Calculated properties

- O2 as a molecular interstitial in an amorphous oxide with cation composition In:Zn = 1:5, at a site beside a void where it rests at charge 0 as a triplet O2 molecule, with O bonded to In at 2.62 Å, and O bonded to Zn at 2.44 Å: HISS (remark: a learned potential made the glass; not checked against measurements, and a related check on crystals missed; one site in one model; includes a lasting rearrangement of the glass) transition level below conduction band (0/-2) 1.52 eV, transition level below conduction band (0/-1) 2.06 eV, transition level below conduction band (-1/-2) 0.98 eV
- homonuclear pair of neutral calcium atoms in isolation, b = 0 trajectory on the lowest electronic state found, as a function of relative translational energy: scalar-relativistic LDA (remark: not checked against measurements) distance of closest approach (at 1000 eV) 0.4764 Å, distance of closest approach (at 3000 eV) 0.3118 Å
- a-WO3 surface (4.1 OH nm⁻²) representing the native oxide of tungsten, reaction O-H* + Ru(C6H6)(chd) → O-Ru(C6H6)(chd·H)* (Ru(C6H6)(chd) = (benzene)(1,3-cyclohexadiene)ruthenium), 1.46 nm² surface unit cell, gas-phase pressure of 10 Pa: transition-state theory on HSE06-D3(BJ)//r²SCAN+rVV10 (remark: r2SCAN+rVV10 missed its lab check on sticking probabilities; a lower path may exist; one patch of a glass that a learned potential made; the product can fall back, so it assumes a further step that takes 1 s; the saddle may be that of another motion) log10 of the net rate per site in s⁻¹, ignoring competing reactions (150 °C) -2.0, log10 of the net rate per site in s⁻¹, ignoring competing reactions (250 °C) -4.6, log10 of the net rate per site in s⁻¹, ignoring competing reactions (350 °C) -6.3, log10 of the net rate per site in s⁻¹, ignoring competing reactions (450 °C) -7.6
- OH-terminated amorphous Al2O3 (7.2 OH nm⁻²), reaction MoOF4 → MoOF3* + F* (with one of the surface's OH pulled off it and onto the Mo), lateral cell area: 1.11 nm²: r²SCAN+rVV10 (remark: one patch of a glass that a learned potential made; the slab has a lower form) Mo-O distance at the transition state (a bond that the reaction forms) 1.97 Å, F-Al distance at the transition state (a bond that the reaction forms) 1.83 Å, Mo-F distance at the transition state (a bond that the reaction breaks) 2.15 Å, lower bound on the transition state's imaginary frequency 29 cm-1
- MoCl5* + Si* → MoCl4* + SiCl* step on the (321) surface of Mo: r²SCAN+rVV10//rev-vdW-DF2 (remark: the same calculation in rev-vdW-DF2 missed its lab check; the barrier may be far too high, as the path may not begin at the reactant's lowest pose; only an estimate, as no saddle converged) activation barrier from the separately adsorbed reactants 2.35 eV
- amorphous In-Ga-Zn oxide (In:Ga:Zn = 3:1:2), O atom (neighbours Ga at 1.86 Å (which has 4 O), Zn at 1.87 Å (4 O), In at 2.16 Å (5 O); 3.18 Å from the defect) at an O vacancy (charge +1; the missing O was bonded to 1 In and 2 Zn; nearest metals In at 2.0 Å, Zn at 2.1 Å, Zn at 2.2 Å, In at 3.3 Å and Ga at 3.5 Å): HSE06 on r²SCAN geometries (remark: a learned potential made the glass; this form is never the stable one in HSE06) net s spin on the atom (in its PAW sphere) 0.006 electrons, net p spin on the atom (in its PAW sphere) 0.076 electrons
- HF + Si(OH)3(CH2CH2SiH3) reaction yielding SiH3(CH2CH3) + SiF(OH)3 in water, 1 M in pure H2O, no dissociation, no explicit solvent waters: ωB97M-V/C-PCM//B3LYP-D4 (remark: checked against only a few measurements) Gibbs energy of reaction at 25 °C -146.5 kJ/mol
- CdF2(111), reaction Cd(hfac)* + F* → Cd vacancy + CdF(hfac)(g) at a top Cd atom (originally bonded to 7 F), 1.50 nm² cell: ωB97M-V//r²SCAN+rVV10 (remark: not checked against measurements) desorption energy of the etch product 4.31 eV
- HF + Si(OH)(NH2)2(NHSiH3) reaction yielding SiH3(NH2) + SiF(OH)(NH2)2 in water, 1 M in pure H2O, no dissociation, no explicit solvent waters: ωB97M-V/C-PCM//B3LYP-D4 (remark: checked against only a few measurements) Gibbs energy of reaction at 25 °C -83.0 kJ/mol
- gaseous GeH3F, name: fluorogermane: binary-encounter-Bethe (BEB) theory on Hartree-Fock orbitals with an ωB97M-V threshold (remark: not checked against measurements) total electron-impact ionization cross section at 15 eV 0.508 Å², total electron-impact ionization cross section at 20 eV 1.58 Å², total electron-impact ionization cross section at 30 eV 3.35 Å², total electron-impact ionization cross section at 50 eV 4.78 Å², total electron-impact ionization cross section at 70 eV 5.12 Å², total electron-impact ionization cross section at 100 eV 5.05 Å²
- single adatom of Mo on the Cu(100) substrate capped with one pseudomorphic Pd layer: r²SCAN+rVV10 (remark: the adatom is metastable, as it's lower once it enters or rearranges the surface; the adatom is partly embedded, or the surface buckles under it; functionals disagree on its spin; the added element's arrangement is assumed) distance to the nearest Pd atom (at its lowest site) 2.52 Å, height above the clean surface's outermost atom (at its lowest site) 1.65 Å, Bader charge (at its lowest site) 0.76 e, magnitude of its Hirshfeld spin moment (at its lowest site) 2.85 μB
- interstitial O in amorphous In-Ga oxide (In:Ga = 3:1), at a site where it rests at charge 0 as a peroxide ion, with O bonded to In at 2.20 Å, In at 2.24 Å, and O bonded to Ga at 1.89 Å, In at 2.14 Å, Fermi level at the conduction band minimum, against ½O2: HISS (remark: a learned potential made the glass; not checked against measurements, and a related check on crystals missed; one site in one model) formation energy (charge 0) 0.53 eV, formation energy (charge -2) -1.47 eV